First-principles data

tetragonal uranium arsenide UAs₂ (P4/nmm) / r2SCAN / average DOS within approximately ±0.2 eV of the Fermi level 0.917 states/eV per atom / degree of spin polarisation around EF 70.84 % / largest atomic spin magnetic moment 1.789 μ_B [observed: ordered moment = 1.6 μB (for U, 4.2 K)]
hexagonal intermetallic Ni₂AgCu₂In (P6̄m2) / optB88-vdW / average DOS within approximately ±0.2 eV of the Fermi level 0.506 states/eV per atom
orthorhombic intermetallic Nb₂Rh₃ (Immm) / r2SCAN / average DOS within approximately ±0.2 eV of the Fermi level 0.852 states/eV per atom
Ti6ZnBi2 (P-62m) / AM05 / average DOS within approximately ±0.2 eV of the Fermi level 0.748 states/eV per atom
tetragonal intermetallic Mn₃FePt₂ (P4/mmm) / r2SCAN / average DOS within approximately ±0.2 eV of the Fermi level 0.527 states/eV per atom / degree of spin polarisation around EF -28.40 % / largest atomic spin magnetic moment 3.971 μ_B
orthorhombic zirconium nickel silicide ZrNiSi₃ (Cmmm) / AM05 / average DOS within approximately ±0.2 eV of the Fermi level 0.212 states/eV per atom
hexagonal CeOF (P6₃/mmc) / LDA / average DOS within approximately ±0.2 eV of the Fermi level 2.597 states/eV per atom / degree of spin polarisation around EF 99.65 % / largest atomic spin magnetic moment 0.960 μ_B
Sc2PtGa (P4/mmm) / WC / average DOS within approximately ±0.2 eV of the Fermi level 0.477 states/eV per atom / average Fermi velocity 4.763 10⁵ m/s
tetragonal intermetallic Ru₃Co₃Ni (I4mm) / PBEsol / average DOS within approximately ±0.2 eV of the Fermi level 1.346 states/eV per atom / degree of spin polarisation around EF -18.44 % / largest atomic spin magnetic moment 1.188 μ_B
hexagonal intermetallic TiZnAl (P6₃/mmc), under uniaxial strain of +2% in the [11̄00] direction, other dimensions fixed / BLYP (remark: doubtful) / average DOS within approximately ±0.2 eV of the Fermi level 0.529 states/eV per atom
Lu3NiGa2Al3 (P-62m) / TM / average DOS within approximately ±0.2 eV of the Fermi level 0.270 states/eV per atom
tetragonal YSi₂, +0.5% (110) biaxial strain / MN12-SX / average DOS within approximately ±0.2 eV of the Fermi level 0.316 states/eV per atom